Calculated properties

DFT (PBEsol) run on ordered Zn0.1Cd0.3Hg0.6S0.4Te0.6 (Pm) finished: computed Eg = 0.00 eV